First-principles data

C5H3ClN2O2 (P2_1/c) was studied in HSE06, where its calculated direct band gap equals 3.63 eV and its calculated band-gap energy (incl. SOC) equals 3.63 eV.
CO2 (P42/mnm) was studied in r²SCAN+rVV10, where its average Bader volume of C equals 4.4 Å3 and its average Bader volume of O equals 18.0 Å3.
LiMn2P3O10 (P2_1/m) was studied in r²SCAN+U shifted to the HSE06 gap, where its direct absorption edge (α = 1 μm⁻¹) equals 6.39 eV, its calculated absorption onset relative to the band gap equals 0.72 eV, its direct absorption edge (α = 10 μm⁻¹) equals 7.60 eV, its α_dir(589 nm) equals 0.00 per μm and its ideal solar cell efficiency η (thickness L = 0.5 μm, direct absorption) equals 0.0 %.
LaTaO3(TeO3) (P-1) was studied in r2SCAN, where its m* of holes at 7° from the normal to (001) equals 3.5 m₀ and its hole effective mass at 20° from [1−10] equals 29 m₀.
Within r2SCAN, SrAu5 (F-43m) is found to have a mean Bader charge on strontium atoms of 1.46 e and a mean Bader charge on gold atoms of -0.29 e.
Ga2GeAt6 (R3) was studied in r²SCAN+rVV10, where its number of electrons in occupied 4p states per Ge atom equals 1.9, its mean energy of the filled germanium 4p states measured from the valence band edge equals -3.04 eV, its number of electrons in occupied 6p states per At atom equals 5.1 and its mean energy of the filled astatine 6p states measured from the valence band edge equals -2.02 eV.
CoSbS2 (R-3m) was studied in r2SCAN, where its real part of the dielectric constant at a wavelength of 633 nm equals 1.9 and its imaginary part of the dielectric constant at a wavelength of 633 nm equals 17.
Within r2SCAN, ZrTi2Ga2 (P4/mbm) is found to have a minimum Ga–Ga interatomic distance of 2.53 Å, a nearest-neighbour bond length d(Ti–Ga) of 2.65 Å and a nearest-neighbour bond length d(Zr–Ga) of 2.91 Å.
The 193Ir Mössbauer parameters of CrIrSe4 (P2_1/c) was studied in r2SCAN, where its Ir IS vs. Ir metal equals -1.00 mm/s.
Within r2SCAN, AgGa3Al4 (Imm2) is found to have a density of 5.06 g cm⁻³.
Sc5Mg2Cu2Ag (P4/mbm) was studied in r2SCAN, where its average volume per atom equals 21 Å³/atom.
K3ScNp2O9 (P-3m1) was studied in r2SCAN, where its CBM effective mass equals 4.70 m₀.
green phase BaEr2CuO5 was studied in r²SCAN+U, where its nearest-neighbour bond length d(Cu–O) equals 1.97 Å, its nearest-neighbour bond length d(Er–O) equals 2.24 Å and its nearest-neighbour bond length d(Ba–O) equals 2.61 Å.
HgSn4Se8 (R-3m) was studied in r²SCAN+rVV10, where its hyperbolic bandwidth equals 0.02 eV and its absorptive part ε2 of the interband dielectric function averaged from 800 to 2500 nm equals 5.5.
Within r2SCAN, Sc2Mg (C2/m) is found to have a number of electrons in occupied 3d states per Sc atom of 1.9 and a mean energy of the filled scandium 3d states measured from the Fermi level of -0.83 eV.
C12H10N4 (P2_1/c) was studied in r²SCAN+rVV10, where its distance to the convex hull equals 278 meV per atom, its cohesive energy of the solid equals 5.11 eV per atom and its density equals 1.40 g cm⁻³.
Within r²SCAN+rVV10, NbSeS (R3m) is found to have an energy offset ΔE to the next same-spin valence band of 0.18 eV.
Cu2CoCl4 (I-42m) was studied in r²SCAN+U, where its calculated direct band gap equals 1.61 eV.
SrPdZnGa (R3m) was studied in r2SCAN, where its mean Bader charge on strontium atoms equals 1.39 e, its mean Bader charge on palladium atoms equals -1.05 e, its mean Bader charge on zinc atoms equals 0.04 e and its mean Bader charge on gallium atoms equals -0.38 e.
Within r²SCAN+rVV10, Ba6AuAs2P (P2_1/c) is found to have a mean Bader charge on barium atoms of 1.22 e, a mean Bader charge on gold atoms of -1.64 e, a mean Bader charge on arsenic atoms of -1.90 e and a mean Bader charge on phosphorus atoms of -1.90 e.
Within r²SCAN+rVV10, C4H7N8NaO3 (P-1) is found to have a C45 of -0.3 GPa, a C46 of 1.5 GPa and a C56 of -0.3 GPa.
Sr3SnAs4 (Pnma) was studied in r²SCAN+rVV10, where its E_f equals -1.0 eV per atom.
Within r²SCAN + spin-orbit coupling, TaI2Br2 (Immm) is found to have a spin splitting of the valence band of 0.00 meV, a valence-band linear Rashba/Dresselhaus spin-splitting coefficient of 0.00 eV Å, an energy separation of the spin-split conduction bands of 0.00 meV and a linear spin-splitting coefficient of the conduction band of 0.00 eV Å.
Within r2SCAN, Zr2Ni3PtSi4 (P-4m2) is found to have an interband part of Im ε(ω) at a photon energy of 3 eV of 17 and an interband part of Im ε(ω) at a photon energy of 5 eV of 9.3.
ScZrMoO6 (P42nm) was studied in r²SCAN+U shifted to the HSE06 gap, where its index of refraction at 589 nm for light polarized perpendicular to the c-axis equals 2.52 and its nc(589 nm) equals 2.48.
Within r²SCAN shifted to the HSE06 gap, HoMoB4 (Pbam) (remark: 4f levels left out) is found to have a calculated absorption onset relative to the band gap of 0.15 eV, a direct absorption edge (α = 10 μm⁻¹) of 0.97 eV, an α_dir(589 nm) of 54 per μm and an ideal solar cell efficiency η (thickness L = 0.5 μm, direct absorption) of 13.8 %.
Within r²SCAN+rVV10, Cu2MnTe3 (P2_1/m) is found to have an average volume per atom of 23 Å³/atom.
V3Ni5Sb5 (C2) was studied in r²SCAN + spin-orbit coupling, where its spin splitting of the valence band equals 0.00 meV, its valence-band linear Rashba/Dresselhaus spin-splitting coefficient equals 0.10 eV Å and its energy separation of the spin-split conduction bands equals 11 meV.
CsKAu4P2 (I-4m2) was studied in r²SCAN+rVV10, where its electron effective mass for density of states calculations equals 0.48 m₀, its effective density of states for electrons at T = 300 K equals 8.4e+18 cm⁻³, its gap to the next-higher conduction band equals 0.25 eV, its effective mass of a hole (m*h) equals 0.50 m₀, its valence-band density-of-states effective mass equals 1.6 m₀ and its effective valence band density of states (300 K) equals 5.2e+19 cm⁻³.
Within r²SCAN+rVV10, Cs2EuI4 (I4/mmm) is found to have an in-plane electron effective mass m*ab of 0.34 m₀.
Within r2SCAN, PdPt6Zn5 (Immm) is found to have an E_f of -0.5 eV per atom.
Within r²SCAN+U, BiCrAsO6 (C2) is found to have a C46 of -41.5 GPa.